* dissociative electron attachment to gas-phase Si(SiH3)F forming SiH3⁻ and SiF: PBE0-D3(BJ)//ωB97X-D3(BJ) (remark: not checked against measurements) thermochemical threshold energy at 0 K 1.03 eV
* Ti + Sr system (two neutral atoms in free space), lowest electronic state found, relative to the separate atoms: scalar-relativistic PBE0 (remark: not checked against measurements) interaction energy (0.25 Å apart) 8854.7 eV, interaction energy (0.3 Å apart) 5830.7 eV, interaction energy (0.35 Å apart) 4036.7 eV, interaction energy (0.4 Å apart) 2766.9 eV, interaction energy (0.45 Å apart) 1961.2 eV, interaction energy (0.5 Å apart) 1438.9 eV
* reaction Ru(C2H5)Cp(CO)2* → Ru(CH3CH)Cp(CO)2* + H* on Ru(0001) precovered with 10.1 O per nm², 1.59 nm² cell: rev-vdW-DF2 (remark: this method missed its lab check on clean surfaces' barriers; the barrier may be too high, as the path starts above the reactants' lowest state) activation barrier from the adsorbed reactant 1.13 eV, energy of the transition state relative to the gas-phase reactant 0.02 eV, energy of the transition state less that on the clean surface, both relative to the gas 2.55 eV
* bare Cu(111) slab, reaction TiBr4 → TiBr3* + Br*, 0.88 nm² cell, gas at 10 Pa: transition-state theory on r²SCAN+rVV10 (remark: this method missed its lab check on sticking probabilities; a lower path may exist; a structure isn't fully relaxed; the product can fall back, so it assumes a further step that takes 1 s) log10 of the net rate per site in s⁻¹, ignoring competing reactions (150 °C) 0.7, log10 of the net rate per site in s⁻¹, ignoring competing reactions (250 °C) 0.7, log10 of the net rate per site in s⁻¹, ignoring competing reactions (350 °C) 0.7, log10 of the net rate per site in s⁻¹, ignoring competing reactions (450 °C) 0.4
* gaseous Fe(triaz)3, triaz: 1,3-diisopropyltriazenido: PBE0-D3(BJ) (remark: a ground state's spin is unsure) energy of the sextet relative to the doublet -1.6 kJ/mol, energy of the quartet relative to the doublet 30.2 kJ/mol
* Au(111) with a terrace Cl coverage of 5.2 nm⁻², etch step *AuCl2 + *Cl → AuCl3(g) (the Au is an adatom, and takes Cl from the terrace), 1.16 nm² cell: r²SCAN+rVV10 zero-point correction to the reaction energy (to the separated products) -0.02 eV
* bcc-Mo(110)/RhAl(110) (CsCl structure) heterointerface, listed from the bottom up, matched at 4:2 surface cells, strained by up to 2.9%, close-packed rows parallel: DFT-PBEsol (remark: the same calculation in r2SCAN missed its lab check; an idealized interface) work of adhesion (between the lower Mo and the upper RhAl) 4.68 J/m²
* gas-phase ligand exchange Ti(N(CH3)2)4 + BH3 → TiH(N(CH3)2)3 + BH2N(CH3)2: ωB97X-D3(BJ) transition-state entropy at 298 K and 1 bar (relative to the separated reactants, singlet path, step 2 of 2) -160.3 J/(mol K), zero-point contribution to the transition-state enthalpy (relative to the separated reactants, singlet path, step 2 of 2) 13.6 kJ/mol